First-principles data

Q: What does r²SCAN with HSE06's shift give for melt-quenched amorphous P0.15Se0.13S0.72 (remark: a learned potential made the glass)?
A: The n(1550 nm) is 2.186.

Task: estimate the r²SCAN with HSE06's shift result for melt-quenched amorphous silicon aluminum oxynitride (Al/(Si+Al) = 0.48, N/(N+O) = 0.3) (remark: a learned potential made the glass).
Answer: calculated optical gap E_opt from Tauc extrapolation 5.25 eV and n(633 nm) 1.741

Task: estimate the r2SCAN meta-GGA result for melt-quenched amorphous Ti0.81Pb0.19O1.81 (remark: a learned potential made the glass).
Answer: static relative permittivity 28.3

Q: What does r²SCAN with HSE06's shift give for melt-quenched amorphous Zn0.59Ge0.21Hf0.14Sn0.06O1.41 (remark: a learned potential made the glass)?
A: The n(633 nm) is 1.955.

Q: What does r2SCAN meta-GGA give for amorphous Ge27Se41Te20S12 (remark: a learned potential made the glass)?
A: The static relative permittivity is 10.4.

Task: estimate the r²SCAN with HSE06's shift result for melt-quenched amorphous Ge0.3Te0.36Se0.34 (remark: a learned potential made the glass).
Answer: n(1550 nm) 3.359

Q: What does r²SCAN with HSE06's shift give for amorphous In62Zn38 oxide (remark: a learned potential made the glass)?
A: The n(633 nm) is 2.139.

Task: estimate the r²SCAN+rVV10 result for melt-quenched amorphous Si0.38Y0.37Al0.25O1.69 (remark: a learned potential made the glass).
Answer: density 3.716 g/cm^3, Young's modulus 109 GPa, mean coordination of the cations 5.03, average bond distance 1.999 Å and E_form -3.38 eV atom⁻¹

Task: estimate the r²SCAN+rVV10 result for melt-quenched amorphous Ti0.6Bi0.4O1.8 (remark: a learned potential made the glass).
Answer: density 6.184 g/cm^3, Young's modulus 84.4 GPa, mean coordination of the cations 5.68, average bond distance 2.107 Å and E_form -2.62 eV atom⁻¹

Task: estimate the r²SCAN+rVV10 result for amorphous La70Ba30 oxide (remark: a learned potential made the glass).
Answer: density 5.885 g/cm^3, Young's modulus 60.0 GPa, mean coordination of the cations 5.87, average bond distance 2.511 Å and E_form -3.42 eV atom⁻¹

Q: What does r²SCAN+rVV10 give for melt-quenched amorphous Si0.59Al0.35Y0.06O1.8 (remark: a learned potential made the glass)?
A: The density is 2.634 g/cm^3, the Young's modulus is 78.5 GPa, the mean coordination of the cations is 4.24, the average bond distance is 1.744 Å and the E_form is -3.06 eV atom⁻¹.

Task: estimate the r²SCAN with HSE06's shift result for melt-quenched amorphous Ga0.15Ag0.1Si0.25S0.5 (remark: a learned potential made the glass).
Answer: n(1550 nm) 2.517

Task: estimate the r2SCAN meta-GGA result for amorphous Si56Y30Al14 oxide (remark: a learned potential made the glass).
Answer: static relative permittivity 8.19

Q: What does r²SCAN with HSE06's shift give for melt-quenched amorphous hafnium silicon aluminum oxynitride (Si/(Hf+Si+Al) = 0.2, Al/(Hf+Si+Al) = 0.09, N/(N+O) = 0.5) (remark: a learned potential made the glass)?
A: The calculated optical gap E_opt from Tauc extrapolation is 3.50 eV and the n(633 nm) is 2.324.

Task: estimate the r²SCAN+D3 result for melt-quenched amorphous Ga0.11Ge0.18As0.27Te0.361Se0.079 (remark: a learned potential made the glass).
Answer: E_form -0.0397 eV atom⁻¹

Task: estimate the r²SCAN+rVV10 result for melt-quenched amorphous Ti0.54Nb0.26Bi0.2O2.03 (remark: a learned potential made the glass).
Answer: density 5.203 g/cm^3, Young's modulus 88.3 GPa, mean coordination of the cations 5.72, average bond distance 2.032 Å and E_form -2.85 eV atom⁻¹

Task: estimate the r²SCAN+rVV10 result for melt-quenched amorphous Ga0.12Ge0.2Te0.43S0.25 (remark: a learned potential made the glass).
Answer: density 4.709 g/cm^3, Young's modulus 25.3 GPa, mean coordination number ⟨r⟩ 2.81, average bond distance 2.515 Å and E_form -0.191 eV atom⁻¹

Task: estimate the r²SCAN+rVV10 result for melt-quenched amorphous Pb0.5Bi0.25Te0.25O1.38 (remark: a learned potential made the glass).
Answer: density 7.483 g/cm^3, Young's modulus 28.3 GPa, mean coordination of the cations 4.31, average bond distance 2.251 Å and E_form -1.21 eV atom⁻¹

Task: estimate the r²SCAN with HSE06's shift result for melt-quenched amorphous Ge0.21Te0.29Se0.5 (remark: a learned potential made the glass; this method failed a lab check: Tauc gap, between like materials).
Answer: calculated optical gap E_opt from Tauc extrapolation 1.18 eV

Task: estimate the r²SCAN+rVV10 result for melt-quenched amorphous hafnium aluminum oxynitride (Al/(Hf+Al) = 0.12, N/(N+O) = 0.41) (remark: a learned potential made the glass).
Answer: density 9.395 g/cm^3, Young's modulus 166 GPa, mean coordination of the cations 5.82, average bond distance 2.106 Å and E_form -2.80 eV atom⁻¹

Task: estimate the r2SCAN meta-GGA result for melt-quenched amorphous boron-nitrogen-hydrogen (48 at.% B, 6 at.% N and 46 at.% H, density 1.757 g/cm³) (remark: a learned potential made the glass).
Answer: static relative permittivity 6.32

Task: estimate the r2SCAN meta-GGA result for melt-quenched amorphous Si0.85Al0.1Mg0.05O1.9 (remark: a learned potential made the glass).
Answer: calculated bandgap with tail states 4.94 eV

Q: What does r2SCAN meta-GGA give for a-W0.55Ir0.1B0.35 (remark: a learned potential made the glass)?
A: The density is 16.41 g/cm^3, the mean coordination number ⟨r⟩ is 11.4, the average bond distance is 2.600 Å and the E_form is 0.0325 eV atom⁻¹.

Task: estimate the r²SCAN+rVV10 result for melt-quenched amorphous Ti0.85Te0.15O2 (remark: a learned potential made the glass).
Answer: density 4.202 g/cm^3, Young's modulus 99.6 GPa, mean coordination of the cations 5.39, average bond distance 1.939 Å and E_form -2.95 eV atom⁻¹